When alpha-Sr3P2O8 [R-3m, No. 166] (+1% uniaxial strain along [11-20]) is calculated with LAK, the electron effective mass m* is 0.46 m0. When rhombohedral Al1 As2 B1 [R3m, No. 160] is calculated with DFT (PBE), the electron effective mass m* is 0.12 m0. We ran DFT (PBEsol) on rhombohedral B1 Be2 F2 O3 Rb1 [R32, No. 155] and found that its electron effective mass m* is 0.54 m0. When Cd3ZnSe4 [Pm] is calculated with DFT (PBEsol), the electron effective mass m* is 0.06 m0. When Mg4ZnO5 [I4/m] is calculated with DFT (PBEsol), the electron effective mass m* is 0.32 m0. We ran r2SCAN+D3(BJ) on rhombohedral B4 N3 P1 [R-3m, No. 166] (+4.5% shear strain between [1-100] and [11-20]) and found that its electron effective mass m* is 0.71 m0. When trigonal Se [P3121, No. 152] is calculated with PBE+D3(BJ), the electron effective mass m* is 0.10 m0. When an atomically thin sheet of Mo1 Se4 W1 (+0.75% uniaxial strain along a shortest lattice vector) is calculated with DFT (PBE), the electron effective mass m* is 0.44 m0. We ran mBJ on tetragonal Ba1 Hf2 O6 Sn1 [P4/mmm, No. 123] and found that its electron effective mass m* is 0.78 m0. We ran GLLB-SC on chalcopyrite MgGeP2 and found that its electron effective mass m* is 0.46 m0. When a sheet of InS (+1.2% uniaxial strain along a shortest lattice vector) is calculated with DFT (PBEsol), the electron effective mass m* is 0.23 m0. We ran DFT (PBEsol) on tetragonal O4 Sb1 Sc1 [I41/amd, No. 141] and found that its electron effective mass m* is 0.36 m0. We ran AM05 on Al2SiGeO7 [Cm] and found that its electron effective mass m* is 0.45 m0. When low quartz (SiO2) is calculated with DFT (PBEsol), the electron effective mass m* is 0.50 m0. Experimentally, SiO2 (amorphous) has an electron mass of 0.5 m_e (film, tunnelling effective mass, thermally grown thin oxide, Fowler-Nordheim tunnelling). When Ta3NbN4O4 [Cm] (-3% biaxial strain in the (100) plane) is calculated with DFT (r2SCAN) (remark: doubtful), the electron effective mass m* is 0.68 m0. We ran GLLB-SC on rhombohedral Li2 Nb1 O6 Ta1 [R3, No. 146] (-1% uniaxial strain along [0001]) (remark: doubtful) and found that its electron effective mass m* is 1.61 m0. When tetragonal Mg3 S2 Se2 Zn1 [I4/mmm, No. 139] (+2.25% uniaxial strain along [100]) is calculated with DFT (r2SCAN), the electron effective mass m* is 0.27 m0. When wolframite-type ScTaO4 [P2/c] is calculated with DFT (PBE) (remark: doubtful), the electron effective mass m* is 1.69 m0. We ran PBE+D3(BJ) on InGa7Te3Se5 [P3m1] (+1.12% shear strain between [11-20] and [0001]) (remark: doubtful: the gap is so narrow that the bands may be inverted) and found that its electron effective mass m* is 0.07 m0. We ran DFT (r2SCAN) on low-temperature Na2Ti3Cl8 (remark: doubtful) and found that its electron effective mass m* is 5.00 m0. When orthorhombic Al1 As3 Ga5 P3 [Pmm2, No. 25] is calculated with DFT (PBEsol) (remark: doubtful), the electron effective mass m* is 0.16 m0. We ran PBE+D3(BJ) on rhombohedral C1 Ge1 [R-3m, No. 166] and found that its electron effective mass m* is 0.29 m0. When trigonal Al7 Ga1 N8 [P3m1, No. 156] (-2.25% biaxial strain in the (0001) plane) is calculated with DFT (PBE), the electron effective mass m* is 0.33 m0. When Sn3SiO8 [R-3] is calculated with DFT (PBEsol), the electron effective mass m* is 0.17 m0. We ran DFT (r2SCAN) on orthorhombic O6 Pb1 Sr1 Ti2 [Pmm2, No. 25] (remark: doubtful) and found that its electron effective mass m* is 0.98 m0. We ran DFT (PBEsol) on monoclinic Cd3 Mg1 S2 Se2 [Cm, No. 8] (-3% biaxial strain in the (001) plane) and found that its electron effective mass m* is 0.12 m0. We ran optB88-vdW on orthorhombic Mo2 S1 Se3 [Pmn21, No. 31] (-2.4% biaxial strain in the (001) plane, other dimensions held) (remark: doubtful) and found that its electron effective mass m* is 0.50 m0. When monoclinic Lu1 O4 Ta1 [P2/c, No. 13] is calculated with DFT (PBE) (remark: doubtful: the k-points may have missed a band edge, or a crossing of bands), the electron effective mass m* is 1.58 m0. We ran DFT (PBE) on cubic Hf1 Mg2 O6 Ti1 [Fm-3m, No. 225] and found that its electron effective mass m* is 0.28 m0. We ran revPBE on PbCdS2O6 [Pm] (+1.5% biaxial strain in the (001) plane) and found that its electron effective mass m* is 1.07 m0. We ran DFT (PBEsol) on hexagonal As1 I2 Rb1 Sr2 [P-6m2, No. 187] and found that its electron effective mass m* is 0.22 m0. We ran DFT (LDA) on monoclinic Cd1 Mg3 O4 [Cm, No. 8] and found that its electron effective mass m* is 0.28 m0.